Relaxed structures from a DFT study of perovskite SrHfO3 with 1 In for Hf and 1 F for O in 8 formula units; lowest arrangement found, stress-free

They can include metastable forms, forms that only their symmetry keeps from distorting, and reference structures, such as a clean host or a free molecule. Many lattices were held, and may come from another functional. Learned potentials proposed many of the starting structures, and made any amorphous part.

A crystal, started in the perovskite structure (1 F, 7 Hf, 1 In, 23 O and 8 Sr atoms), loosely relaxed in PBEsol with the lattice free:
40
Lattice="8.1364 0.0047 0.0017 0.0047 8.1891 0.0356 0.0017 0.0356 8.1519" pbc="T T T"
O 2.331 6.513 0.036
Sr 4.065 0.087 0.124
Sr 4.105 4.277 0.139
O 4.069 2.26 1.663
O 1.747 4.091 1.717
O 6.392 4.102 1.744
O 8.125 6.495 1.808
Hf 2.034 2.045 2.017
Hf 6.103 2.058 2.018
Hf 6.098 6.146 2.039
Hf 2.033 6.151 2.039
O 4.071 5.798 2.271
O 5.835 8.197 2.338
O 8.137 1.843 2.376
O 2.32 8.199 2.377
Sr 8.13 4.022 3.916
Sr 8.101 8.013 3.923
O 1.688 5.865 4.047
Sr 4.098 0.164 4.12
O 2.336 2.35 4.071
O 5.8 2.355 4.058
O 6.415 5.873 4.07
Sr 4.078 4.246 4.226
F 1.628 0.09 5.722
O 4.1 6.451 5.719
O 6.453 0.034 5.797
O 0.021 2.455 5.902
Hf 6.11 2.067 6.094
Hf 2.072 2.177 6.123
In 2.049 6.084 6.132
Hf 6.099 6.177 6.112
O 4.062 1.61 6.277
O 5.779 4.114 6.379
O 2.455 4.054 6.474
O 8.103 5.957 6.515
Sr 8.131 8.087 8.026
O 1.756 1.704 8.12
O 6.401 1.799 8.132
Sr 8.114 4.017 8.058
O 5.782 6.452 8.159

A crystal, started in the perovskite structure (1 F, 7 Hf, 1 In, 23 O and 8 Sr atoms), relaxed in PBEsol with the lattice free:
40
Lattice="8.1538 -0.001 -0.0336 -0.001 8.1739 -0.0046 -0.0336 -0.0046 8.1536" pbc="T T T"
O 2.29 1.641 -0.006
O 5.884 2.362 -0.016
O 5.869 5.83 -0.013
O 2.312 6.553 0.038
Sr 8.016 4.105 0.066
Sr 4.064 4.11 0.203
O 1.841 4.082 1.646
O 5.791 0.004 1.806
O 0.016 1.725 1.802
O 0.008 6.45 1.788
Hf 2.056 2.041 2.045
Hf 6.132 2.047 2.021
Hf 2.054 6.139 2.041
Hf 6.133 6.133 2.018
O 6.483 4.09 2.237
O 4.092 2.368 2.282
O 4.097 5.826 2.292
O 2.26 0.01 2.459
Sr 0.048 8.158 3.876
O 1.768 5.789 4.048
Sr 4.257 8.16 3.96
O 6.378 1.727 4.06
O 1.803 2.368 4.098
Sr 3.94 4.133 4.144
O 6.393 6.434 4.051
Sr 8.063 4.112 4.201
O 5.871 4.076 5.74
F 1.558 0.058 5.834
O 4.112 6.526 5.829
O 4.067 1.625 5.868
Hf 6.117 2.035 6.099
Hf 2.073 2.148 6.147
In 2.063 6.042 6.142
Hf 6.117 6.135 6.097
O 0.017 2.372 6.379
O 2.545 4.019 6.411
O 8.125 5.794 6.374
O 6.396 0.005 6.457
Sr 4.178 8.149 7.982
Sr 0.149 8.139 8.096

A crystal, started in the perovskite structure (1 F, 7 Hf, 1 In, 23 O and 8 Sr atoms), relaxed in r2SCAN+rVV10 with the lattice free:
40
Lattice="8.1599 0.0002 -0.0216 0.0002 8.1796 -0.0043 -0.0216 -0.0043 8.1603" pbc="T T T"
O 2.285 1.654 -0.003
O 5.895 2.347 -0.008
O 5.883 5.853 -0.004
O 2.308 6.539 0.039
Sr 8.042 4.111 0.07
Sr 4.073 4.117 0.188
O 1.851 4.085 1.672
O 5.82 0.005 1.822
O 0.019 1.745 1.81
O 0.012 6.435 1.796
Hf 2.06 2.041 2.049
Hf 6.141 2.05 2.032
Hf 2.059 6.145 2.045
Hf 6.142 6.139 2.029
O 6.469 4.094 2.244
O 4.098 2.353 2.283
O 4.104 5.848 2.291
O 2.26 0.01 2.444
Sr 0.051 8.163 3.907
Sr 4.249 8.166 3.976
O 6.381 1.749 4.072
O 1.816 2.35 4.105
Sr 3.966 4.136 4.146
O 1.785 5.815 4.057
O 6.396 6.421 4.064
Sr 8.085 4.118 4.199
F 1.601 0.052 5.849
O 5.883 4.08 5.779
O 4.078 1.641 5.886
O 4.123 6.519 5.852
Hf 6.13 2.037 6.114
In 2.074 6.052 6.148
Hf 6.131 6.141 6.111
Hf 2.082 2.148 6.155
O 6.41 0.006 6.445
O 0.027 2.354 6.378
O 2.524 4.025 6.416
O 8.142 5.817 6.379
Sr 4.188 8.154 8.013
Sr 0.145 8.146 8.108

A crystal, started in the perovskite structure (1 F, 7 Hf, 1 In, 23 O and 8 Sr atoms), relaxed in LDA with the lattice free:
40
Lattice="8.0839 -0.0008 -0.0366 -0.0008 8.0973 -0.0053 -0.0365 -0.0052 8.0839" pbc="T T T"
O 2.284 1.616 -0.006
O 5.819 2.355 -0.019
O 5.809 5.761 -0.016
O 2.303 6.497 0.034
Sr 7.937 4.066 0.068
Sr 4.018 4.073 0.21
O 1.816 4.045 1.622
O 5.723 0.004 1.78
O 0.015 1.694 1.771
O 0.008 6.404 1.76
Hf 2.037 2.021 2.026
Hf 6.08 2.028 2
Hf 2.035 6.082 2.022
Hf 6.081 6.076 1.997
O 6.446 4.052 2.222
O 4.057 2.361 2.276
O 4.062 5.759 2.281
O 2.249 0.01 2.449
Sr 0.061 8.082 3.837
Sr 4.231 8.083 3.915
O 6.335 1.697 4.022
O 1.739 5.733 4.015
O 6.347 6.388 4.014
O 1.768 2.347 4.062
Sr 3.893 4.096 4.116
Sr 7.988 4.073 4.173
O 5.819 4.038 5.67
F 1.529 0.054 5.789
O 4.028 1.6 5.803
O 4.071 6.469 5.766
Hf 6.06 2.015 6.044
Hf 6.062 6.077 6.041
Hf 2.052 2.124 6.094
In 2.043 5.989 6.088
O 0.014 2.351 6.339
O 6.337 0.004 6.416
O 2.529 3.984 6.353
O -0.028 5.737 6.362
Sr 4.146 8.072 7.9
Sr 0.157 8.062 8.014
